First-principles data

C occupying one Si site near the interface between (11-20)-oriented 4H-SiC and its SiO₂ overlayer, site with 1 C and 3 O neighbors in amorphous SiO₂, 2.0 Å away from interface 2
functional: HSE06
remark: one site in one model; one charge is only metastable; includes a wider rearrangement of the stack; its depth differs with its charge; this method missed its lab check
transition level above valence band of 4H-SiC (+2/+1): -0.33 eV
transition level below conduction band of 4H-SiC (+2/+1): 3.46 eV
transition level above valence band of amorphous SiO2 (+2/+1): 1.82 eV
transition level below conduction band of amorphous SiO2 (+2/+1): 5.65 eV